formula, system, theory, remark, polar displacement ratio u_mid/u_bulk (mid-film component along u_bulk) [%], "abs. IP polar displacement, cations vs. anions, film center [Å]", out-of-plane cation displacement relative to the anions at the slab centre (towards the positive face) [Å]
unsupported (101) nanosheet comprising 8 cationic layers of orthorhombic Pca21-Hf₀.₅Zr₀.₅O₂, "[001] polar axis, layer-by-layer Hf/Zr ordering, peroxide-type O adsorption on both faces (3 added O per face per 37 Å²)", r2SCAN+rVV10, not checked against measurements, 59, 0.162, 0.077